formula & space group & case & method & mean radial displacement of the defect's first coordination shell (positive outward) [angstrom] & greatest distance moved by any host atom [angstrom] \\
\hline
hexagonal strontium platinum antimonide (SrPtSb) & P-6m2, no. 187 & neutral antisite Sb on the Pt sublattice, +0.75% biaxial strain in the (0001) plane of the ordered structure, 24-atom supercell & DFT (PBEsol) & 0.103 & 0.646 \\